DFT results

formula  space group  functional  remark  result
GaUBr5  C2/c  r²SCAN+U  -  n(Ga 4s) per atom summed over filled states 1.9; centroid of the occupied Ga 4s PDOS (E_VBM = 0) -2.97 eV; n(Ga 4p) per atom summed over filled states 0.8; n(U 6d) per atom summed over filled states 2.2; n(U 5f) per atom summed over filled states 2.8; centroid of the occupied U 5f PDOS (E_VBM = 0) -0.83 eV
monoclinic Ga6SnTe10  C2, monoclinic  r²SCAN + spin-orbit coupling  -  spin splitting ΔEVB 77 meV; spin splitting ΔCB 88 meV
monoclinic C8H13F2N3O3S  P21, monoclinic  r²SCAN+rVV10  -  E_form -0.5 eV/atom
tetragonal Ca3Bi5  I-4m2, tetragonal  r²SCAN+rVV10  metallic, and in good metals electrons carry most of the heat  ratio of bulk to shear moduli (K/G) 4.65; P-wave velocity VP 2.64 km s⁻¹; shear-wave speed cs 1.08 km s⁻¹; average sound velocity 1.22 km s⁻¹; characteristic Debye temperature Θ 117 K; κ_min 0.27 W/m·K
SrCa2PdO5  Immm  DFT (r2SCAN)  -  V/N 13 Å³ per atom
FeVCl6  C2/c  r²SCAN+U+rVV10  -  effective hole mass parallel to b 7.7 m_e; hole effective mass at 21° from the a axis 45 m_e
SrBi3O4Cl3  I4mm  r²SCAN+rVV10  -  me* 0.38 m_e
tetragonal AgGaSiO4  I-4, tetragonal  r²SCAN shifted to the HSE06 gap  -  index of refraction at 589 nm for light polarized perpendicular to the c-axis 1.72; real part of the refractive index for E ∥ c at 589 nm 1.70
CrW2Se4S2  Pc  r²SCAN+rVV10  -  V/N 19 Å³ per atom
monoclinic PbV6O11  C2/m, monoclinic  r²SCAN+U  -  magnetisation μ0M 0.60 T; electron spin polarisation at εF 100 %
monoclinic Rb3UF7  Cm, monoclinic  r²SCAN+U  -  local magnetic moment on U 1.68 Bohr magnetons
triclinic Fr2Np3O8(TeO3)2  P-1, triclinic  DFT (r2SCAN)  -  electron effective mass at 7° from [1−1−1] 6.8 m_e; effective electron mass at 23° to the a* axis 18 m_e